Computed values

Task: estimate the mBEEF result for the (100) surface of YNiSiN in P4/nmm (5.4 Å film) (remark: doubtful: it includes the strain energy of another functional's geometry).
Answer: E_surf 1.74 J m-2

Q: What does HSE give for a sheet of CrGaSe3 in Cmc21 (2 layers)?
A: The computed electronic band gap is 1.31 eV.

Q: What does MACE-MPA-0 (machine-learned potential) give for LaCu₃P₂(100) in C2/m (19.8 Å slab)?
A: The E_surf is 1.30 J m-2.

Task: estimate the r²SCAN+SOC result for Hf₂ZrCN₂(010) in Immm (11.4 Å slab).
Answer: E_surf 1.71 J m-2

Task: estimate the PET-OMat-S (machine-learned potential) result for a neutral missing Ge atom (v_Ge) (site 2 of 3) in ZrFe₆Ge₆ in P6/mmm (39-atom cell, μ_i = μ_i(pure element)) (remark: not the ground state).
Answer: defect formation enthalpy ΔH_f 1.29 eV

Task: estimate the WC result for CsNaHgTe₂(100) in I4̄m2 (11.9 Å slab).
Answer: ionization potential (IP) 3.99 eV

Task: estimate the HSE result for the (010) surface of Cd4ZnS4Se in Imm2 (8.1 Å film).
Answer: E_surf 0.37 J m-2

Task: estimate the MACE-MPA-0 (machine-learned potential) result for YFe₄As₂(100) in P4₂/mnm (10.7 Å slab).
Answer: E_surf 1.35 J m-2